DFT-PBEsol predicts that Ruddlesden-Popper Ba2ZrO4 (space group I4/mmm) (at 6 GPa) has a lowest optical phonon frequency at Γ (imaginary shown as negative) of 91.85 cm^-1, an average high-frequency dielectric constant of 4.609, a long-wavelength index of refraction (isotropic average) of 2.147 and a signed birefringence (nε − nω) of 0.045.

DFT-r2SCAN predicts that delafossite copper aluminum dioxide (space group No. 166) (uniaxially strained by +1% along [0001]) has a lowest optical phonon frequency at Γ (imaginary shown as negative) of 155.6 cm^-1, an orientation-averaged phonon thermal conductivity at room temperature of 64.20 W/(m·K), a phonon thermal conductivity κph in the plane normal to c at room temperature of 58.35 W/(m·K), a lattice thermal conductivity in the c direction at room temperature of 75.88 W/(m·K) and an average lattice thermal conductivity of the isotopically pure crystal at room temperature of 65.04 W/(m·K). Measurements on unstrained CuAlO2 (delafossite, R-3m) find a thermal conductivity of 3.5 W/(m K) (298 K, bulk material) and a thermal conductivity of 3.5 W/(m K) (298 K).

MACE-MPA-0 (machine-learned potential) gives BaCdLa2O5 (space group Immm) a lowest optical phonon frequency at Γ (imaginary shown as negative) of -146.1 cm^-1.

DFT (LDA) predicts that Pb2SnBr6 (space group R-3m) has a lowest optical phonon frequency at Γ (imaginary shown as negative) of 16.72 cm^-1, an average high-frequency dielectric constant of 5.572 and a long-wavelength index of refraction (isotropic average) of 2.360.

PET-MAD-S 1.6 (machine-learned potential) predicts that hexagonal B4ScTi (space group No. 191) has a lowest optical phonon frequency at Γ (imaginary shown as negative) of 281.5 cm^-1.

DFT-PBEsol gives cubic O8Sr6Zr (space group No. 225) a lowest optical phonon frequency at Γ (imaginary shown as negative) of 67.59 cm^-1, an average high-frequency dielectric constant of 3.686, a long-wavelength index of refraction (isotropic average) of 1.920 and a signed birefringence (nε − nω) of 0.000.

DFT (LDA) gives orthorhombic Pb3Si3Sn2 (space group No. 35) a lowest optical phonon frequency at Γ (imaginary shown as negative) of 25.64 cm^-1.

DFT-PBEsol gives InAlSb2 (space group P-4m2) a lowest optical phonon frequency at Γ (imaginary shown as negative) of 36.60 cm^-1.

BLYP+D3 predicts that stannite Cu2CdSnSe4 (space group I-42m) has a lowest optical phonon frequency at Γ (imaginary shown as negative) of 48.52 cm^-1.

DFT-PBEsol predicts that hexagonal CuSnZr (space group No. 186) (+1.5% biaxial (0001) strain at constant perpendicular cell length) has a lowest optical phonon frequency at Γ (imaginary shown as negative) of 90.68 cm^-1.

DFT-PBEsol gives hexagonal NaRbTe (space group No. 189) a lowest optical phonon frequency at Γ (imaginary shown as negative) of -57.53 cm^-1.

DFT-r2SCAN gives chalcopyrite silver indium ditelluride ((100)-plane biaxial strain: -1.6%) a lowest optical phonon frequency at Γ (imaginary shown as negative) of 27.07 cm^-1.

MACE-MPA-0 (machine-learned potential) predicts that monoclinic Cu2Pd (space group No. 12) (uniaxially strained by -1.2% along [100]) has a lowest optical phonon frequency at Γ (imaginary shown as negative) of 100.2 cm^-1.

DFT-PBEsol gives SrMgZnGa2 (space group I-4m2) (at 3 GPa) a lowest optical phonon frequency at Γ (imaginary shown as negative) of 97.02 cm^-1.

DFT-HSE06 gives cubic InNiRuSc (space group No. 216) a lowest optical phonon frequency at Γ (imaginary shown as negative) of 175.0 cm^-1.

DFT (LDA) predicts that tetragonal CrNi (space group No. 123) has a lowest optical phonon frequency at Γ (imaginary shown as negative) of 210.3 cm^-1.

DFT-PBEsol gives tetragonal AlGa2InSb4 (space group No. 111) (+2% biaxial (001) strain at constant perpendicular cell length) a lowest optical phonon frequency at Γ (imaginary shown as negative) of 46.29 cm^-1.

BEEF-vdW predicts that tetragonal B2HfIr2 (space group No. 139) has a lowest optical phonon frequency at Γ (imaginary shown as negative) of 101.1 cm^-1.

DFT-PBEsol predicts that rhombohedral CdMgO5Zn3 (space group No. 160) has a lowest optical phonon frequency at Γ (imaginary shown as negative) of 36.60 cm^-1.

DFT-r2SCAN predicts that monoclinic Br4Cl2CsLiSn (space group No. 5) ((001)-plane biaxial strain: -3%) has a lowest optical phonon frequency at Γ (imaginary shown as negative) of 28.43 cm^-1.

SevenNet-l3i5 (machine-learned potential) gives tetragonal Cd2CuGaSe4 (space group No. 82) a lowest optical phonon frequency at Γ (imaginary shown as negative) of 48.37 cm^-1.

DFT-HSE06 predicts that tetragonal MgRuSc2 (space group No. 123) (in the MgSc2Zr lattice) has a lowest optical phonon frequency at Γ (imaginary shown as negative) of 95.45 cm^-1.

DFT-r2SCAN gives Na3WO3F3 (space group R3) a lowest optical phonon frequency at Γ (imaginary shown as negative) of 129.5 cm^-1, an average high-frequency dielectric constant of 2.391, a long-wavelength index of refraction (isotropic average) of 1.546 and a signed birefringence (nε − nω) of -0.082.

DFT-PBEsol predicts that monteponite (cadmium monoxide) (uniaxially strained by -1.6% along [001]) has a lowest optical phonon frequency at Γ (imaginary shown as negative) of 235.4 cm^-1.